First-principles data

| formula | space group | case | theory | remark | result |
|---|---|---|---|---|---|
| aqueous conversion of [Hf(HPO4)(H2O)6]²⁺ (dodecahedral, singlet, ligand bound by 2 phosphoryl O, protonated at phosphoryl O) to [Hf(H2PO4)(OH)(H2O)4]²⁺ (pentagonal bipyramidal, singlet, ligand bound by 2 phosphoryl O, protonated at phosphoryl O ×2) | - | balanced by liquid water; ligand, in any protonation state: phosphate | LC-ωPBE-D3(BJ)/SMD//B3LYP-D4 with no outer waters | not checked against measurements | standard free energy change ΔG° at 25 °C -3.2 kJ/mol |
| α-SnO | P4/nmm | Au on Sn's site | DD-RSH-CAM | this method missed its lab check | most positive stable charge 0.00 e |
| the reaction Al(acac)* → Al* + acac* on Al-terminated θ-CuAl2(001) | - | acac: acetylacetonate | RPBE//rev-vdW-DF2 | this method puts whole depositions too far uphill; the surface itself rearranges | reaction energy with each species adsorbed separately -0.58 eV |
| gas-phase ion-pair formation e⁻ + SiH2(py) → SiH(py)⁺ + H⁻ + e⁻ | - | py: pyridine | ωB97M-V//ωB97X-D3(BJ) | not checked against measurements | reaction threshold energy from thermochemistry at 0 K 8.10 eV |
| alpha-quartz silicon(IV) oxide | - | vacancy–lithium complex (V_Si–Liᵢ), minimum-energy configuration at every charge state | HSE06 | the supercell may bias an open shell's anisotropy; not checked against measurements | P_min (q = -2, EF at VBM), lowest principal value of the elastic dipole tensor Pij (P > 0 for expansion) -7.0 eV; middle of the three eigenvalues of the elastic dipole P, charge state q = -2, Fermi level pinned at the VBM, P > 0 for expansion 3.0 eV; largest principal elastic dipole component, q = -2, Fermi level referenced to and set at the VBM (positive sign for lattice dilation) 11.1 eV |
| solid LaF₃ | P-3c1 | etch reaction LaF3(s) + 3 HI(g) → LaI3(g) + 3 HF(g) | rev-vdW-DF2//r²SCAN+rVV10 | only r2SCAN+rVV10 has a lab check's verdict | overall ΔE per removed atom 4.46 eV |
| an isolated pair of neutral Ti and Sb atoms | - | lowest electronic state found, spin-unrestricted | scalar-relativistic LDA | unlike r2SCAN's | N↑ − N↓ at 1.5 Å separation 1; N↑ − N↓ at 1.8 Å separation 1 |
| vacuum-separated ZrO₂ (-101) slab containing 8 cation layers and constructed from the monoclinic structure (space group P21/c) | - | O → 2 F substitution, 3 per 35 Å² on each side | one-shot HSE06 on r²SCAN+rVV10 orbitals and geometries | not checked against measurements | surface energy σ (mean of both faces, relative to the crystal and free HF and H2O at 0 K) -0.98 J m⁻²; ΔE vs. bulk m-phase (P21/c) and free HF and H₂O at 0 K -270.9 meV per cation; formation energy of the F-substituted slab from the clean slab and HF with loss of H₂O, per O replaced by 2 F (negative if favourable) -1.729 eV; ionisation energy change ΔIE from the bare film (bulk band-edge reference, two-face average) 1.70 eV |
| reaction MoCp(CO)2* → MoCp(CO)* + CO* on Mo(321) | - | - | harmonic transition-state theory on r²SCAN+rVV10//rev-vdW-DF2 | the same calculation in rev-vdW-DF2 missed its lab check on barriers; the saddle has no imaginary mode on a rigid slab | log10(k1/s⁻¹), forward step, T = 200 °C 10.3; log10(k1/s⁻¹), forward step, T = 300 °C 10.7; log10(k1/s⁻¹), forward step, T = 400 °C 11.0; log10(k_rev/s⁻¹) at 300 °C, per site at unit coverages 7.0 |
| α-PbO2-type SnO2 | - | cell relaxed at zero pressure | LDA | the same calculation in r2SCAN+rVV10 missed its lab check; the α-PbO2-type cell's phonons weren't tested | relative energy (rutile = 0) 35.9 meV per formula unit |
| vacuum-separated Hf₀.₅Zr₀.₅O₂ (010) slab containing 6 cation layers and constructed from the monoclinic structure (space group P21/c) | - | alternating Hf/Zr layers, coverage of 1 HF per 27 Å² surface cell on each side | PBEsol on r²SCAN+rVV10 geometries | not checked against measurements; sensitive to the arrangement of H | absolute vacuum-level difference between the two surfaces 0.01 eV |
| rock salt ZnO with uncompensated vacancies on 6.25% of the O sites | - | Zn₄₈O₄₅ supercell, zero stress | r²SCAN+rVV10 | this method missed its lab check; an electronic state is unsure | energy above the wurtzite phase 191.7 meV per formula unit |